Within GGA-PBEsol, HfZr5C6 (space group C2/m) (+2.25% biaxial strain in the (100) plane) is found to have a DOS near E<sub>F</sub> (about ±0.4 eV) of 0.163 states/eV per atom, a strain energy E<sub>s</sub> of 18.50 meV/atom and a ⟨σ<sub>∥</sub>⟩ (tension positive) of 10.51 GPa.

Pt<sub>2</sub>Te (space group P6<sub>3</sub>/mmc) was studied in SevenNet-l3i5 (machine-learned potential), where its single-crystal elastic constant C44 equals 38.88 GPa, its Poisson's ratio (Voigt–Reuss–Hill average) equals 0.402, its longitudinal sound velocity v<sub>l</sub> (polycrystalline) equals 3.617 km/s, its transverse elastic wave velocity in the polycrystal equals 1.464 km/s and its elastic Debye temperature θ<sub>D</sub> equals 181.4 K.

Within r²SCAN, NiPtFe<sub>3</sub>Hf (space group Pmm2) (at p = 2.5 GPa) is found to have a magnetic moment per atom of 1.4 Bohr magnetons per atom.

Within r²SCAN, Al<sub>2</sub>GaCo (space group Cmcm) ((010) in-plane biaxial strain of -1%) is found to have a mean atomic volume of 14 Å³/atom.

Within r²SCAN, AlNb<sub>2</sub>N (space group P6<sub>3</sub>/mmc) (+2.4% biaxial strain parallel to (10-10), zero out-of-plane strain) is found to have a DOS near E<sub>F</sub> (about ±0.2 eV) of 0.282 states/eV per atom, a strain energy E<sub>s</sub> of 22.87 meV/atom and a ⟨σ<sub>∥</sub>⟩ (tension positive) of 10.36 GPa.

CdMgSe<sub>2</sub> (space group Amm2) (with the lattice vectors of MgCdTe<sub>2</sub>) was studied in LDA, where its direction-averaged hole mass m<sub>h</sub> (harmonic mean) equals 1.248 m0.

Within r²SCAN+rVV10, Al<sub>4</sub>PdNi<sub>7</sub> (space group Pm) is found to have a mean atomic volume of 12 Å³/atom.

Within r²SCAN, SrN<sub>6</sub> (space group P2<sub>1</sub>/m) is found to have a minimum first-shell distance around Sr of 2.695 angstrom and a maximum first-shell Sr–neighbour separation r<sub>max</sub> of 2.961 angstrom.

Within TM, Mo<sub>5</sub>VGe<sub>2</sub> (space group P-4m2) is found to have a heat of formation of -0.3 eV per atom.

Hg<sub>2</sub>TlKSb<sub>2</sub> (space group P-3m1) was studied in PBEsol+D3(BJ) (remark: doubtful: it includes the strain energy of another functional's geometry), where its heat of formation equals -0.1 eV per atom.

Ti<sub>7</sub>HfB<sub>4</sub>N<sub>4</sub> (space group Cm) was studied in r²SCAN, where its mean atomic volume equals 10 Å³/atom.

Within rev-vdW-DF2, bismuthinite (Bi<sub>2</sub>S<sub>3</sub>) (space group Pnma) ((100) in-plane biaxial strain of -1.5%) is found to have a direction-averaged hole mass m<sub>h</sub> (harmonic mean) of 2.382 m0, a strain energy E<sub>s</sub> of 3.253 meV/atom and a ⟨σ<sub>∥</sub>⟩ (tension positive) of -1.363 GPa.

Within LDA, PtSnS<sub>3</sub>Se (space group Pm) (remark: doubtful: it includes the strain energy of another functional's geometry) is found to have a heat of formation of -0.5 eV per atom.

Within HSE, MnPb<sub>2</sub>O<sub>3</sub> (space group P-3m1) (with the lattice vectors of Ba<sub>2</sub>MnO<sub>3</sub>) is found to have a largest atomic spin magnetic moment of 4.616 Bohr magnetons.

Ti5W4Al (space group P4/mmm) was studied in SevenNet-l3i5 (machine-learned potential), where its single-crystal elastic constant C44 equals 52.10 GPa, its Poisson's ratio (Voigt–Reuss–Hill average) equals 0.378, its longitudinal sound velocity v<sub>l</sub> (polycrystalline) equals 4.728 km/s, its transverse elastic wave velocity in the polycrystal equals 2.091 km/s and its elastic Debye temperature θ<sub>D</sub> equals 278.7 K.

Within r²SCAN, Ni<sub>3</sub>Pt<sub>3</sub>TiHf (space group Fmmm) (at p = 6 GPa) is found to have a mean atomic volume of 14 Å³/atom.

Within GW (G0W0 from r²SCAN), TaRb<sub>2</sub>SBr<sub>5</sub> (space group I4mm) is found to have a computed E<sub>gap</sub> of 3.9 eV.

antiperovskite AlTi<sub>3</sub>N ((111) in-plane biaxial strain of -3%) was studied in PET-OMAD-S (machine-learned potential), where its strain energy E<sub>s</sub> equals 18.44 meV/atom and its ⟨σ<sub>∥</sub>⟩ (tension positive) equals -7.668 GPa.

Within MACE-MPA-0 (machine-learned potential), HfCo2NiSi5 (space group P3m1) is found to have a heat of formation of -0.5 eV per atom.

Cd<sub>3</sub>V (space group Pm-3m) was studied in r²SCAN, where its mean atomic volume equals 20 Å³/atom.

In<sub>4</sub>Cu<sub>4</sub>Pd<sub>4</sub>Ti<sub>2</sub>ZrHf (space group I-42m) was studied in PET-OMat-S (machine-learned potential) (remark: without LO-TO splitting), where its highest Γ-point phonon frequency equals 213 cm^-1.

Sn<sub>3</sub>Lu<sub>4</sub>GeO<sub>14</sub> (space group R-3m) was studied in r²SCAN, where its CBM effective mass equals 0.33 m0.

NaAu3MnTe4 (space group P-43m) (on the lattice of NaAu3TiTe4) was studied in LDA (remark: doubtful), where its DOS near E<sub>F</sub> (about ±0.2 eV) equals 0.455 states/eV per atom.

HgZn<sub>5</sub>Ni<sub>8</sub>Ge<sub>2</sub> (space group Cmmm) ((001) in-plane biaxial strain of +1.6%) was studied in r²SCAN, where its cell parameter a equals 6.550 angstrom, its lattice parameter b equals 11.06 angstrom, its c lattice constant equals 5.449 angstrom, its volumetric mass density equals 9.608 g/cc, its mean nearest-neighbor separation equals 2.489 angstrom and its minimum first-shell distance around Ni equals 2.456 angstrom.

Within LDA, CrV<sub>2</sub>Si<sub>6</sub> (space group C222) (remark: doubtful: it includes the strain energy of another functional's geometry) is found to have a heat of formation of -0.5 eV per atom.

Within HSE, Pt<sub>3</sub>Rh<sub>3</sub>IrFe<sub>2</sub> (space group Cm) ((010) in-plane biaxial strain of +1.5%) (remark: not the ground state) is found to have a DOS near E<sub>F</sub> (about ±0.2 eV) of 0.558 states/eV per atom, a spin polarization P close to the Fermi level of -10.46 % and a largest atomic spin magnetic moment of 3.643 Bohr magnetons.

Within SevenNet-l3i5 (machine-learned potential), Zn<sub>3</sub>Hg<sub>3</sub>CdTe<sub>7</sub> (space group R3m) is found to have a mean atomic volume of 34 Å³/atom.

Ga<sub>2</sub>ZnPt<sub>2</sub> (space group P-3m1) was studied in PET-OMat-S (machine-learned potential), where its lowest optical-branch frequency at the BZ center (negative for an imaginary mode) equals 80.36 cm^-1.

When AlCoU (P-62m) is measured, a = 6.686 Å (Fe2P type). AlCoU (space group P-62m) was studied in GGA-PBEsol, where its cell parameter a equals 6.441 angstrom, its c lattice constant equals 3.984 angstrom, its volumetric mass density equals 11.28 g/cc, its mean nearest-neighbor separation equals 2.587 angstrom, its minimum first-shell distance around Al equals 2.506 angstrom and its maximum first-shell Al–neighbour separation r<sub>max</sub> equals 3.102 angstrom.

C<sub>34</sub>H<sub>20</sub>F<sub>4</sub>O<sub>2</sub> (space group P-1) (at p = 6 GPa) was studied in HISS (remark: doubtful), where its direction-averaged hole mass m<sub>h</sub> (harmonic mean) equals 1.197 m0.

BiNa<sub>2</sub>RbCs<sub>3</sub>As (space group P3m1) was studied in r²SCAN, where its mean atomic volume equals 43 Å³/atom.

V4Cd5O12 (space group C2/c) (on the lattice of V4Mn5O12) was studied in r²SCAN, where its largest atomic spin magnetic moment equals 1.542 Bohr magnetons.